Calculated properties

Crystal, Space group, Functional, Heat of formation [eV per atom]
triclinic ordered Al0.625In0.25Ga0.125Sb0.5As0.5, #1, SevenNet-l3i5+D3(BJ) (machine-learned potential), -0.03
IrBi2O6, Pc, r²SCAN, -1.04
tetragonal Ca4Mg intermetallic, #114, r²SCAN, 0.05
Cd2HgZn3S6, Pm, WC, -0.73